Crystal, Symmetry, Case, Theory, Surface V_Te formation energy [eV]
Lu6Te15Y4, C2/m, -, r²SCAN+D4, 3.70
Al5SbSi2Te4, C2/m, element: Te, r²SCAN+D4, 3.27
SiTe3Y, P21/c, -, r²SCAN+rVV10, 1.45
lutetium sesquitelluride, C2/m, -, r²SCAN+D4, 3.62